Calculated properties

1. CH3 on the Al/Ni-terminated (110) surface of NiAl at an initial Al(CH3) coverage of 3.2 nm⁻², 0.94 nm² cell: rev-vdW-DF2 d_min(C–Al), adsorbate C to surface Al 2.10 Å, d_min(C–Ni), adsorbate C to surface Ni 2.30 Å, d_max(C-H) within the adsorbate 1.12 Å